Zr2Se3Te, neutral vacant Se site (Va(Se)) (site 3 of 3) in a sheet, 24-atom cell, from the pure elements by r²SCAN → energy of formation 3.05 eV